Computed values

HgSe4SnTl2 in #121 by r2SCAN+rVV10 -> density 7.76 g/cm³, energy above competing phases -14 meV/atom, cohesive energy 2.90 eV/atom; vs experimental value: density = 7.7871 g/cm³ (tetragonal, X-ray density)
C5NbTa2Ti2 in #12 by r²SCAN -> density 9.41 g/cm³, energy above competing phases 2 meV/atom, cohesive energy 7.83 eV/atom, states at Fermi level 0.29 per eV per atom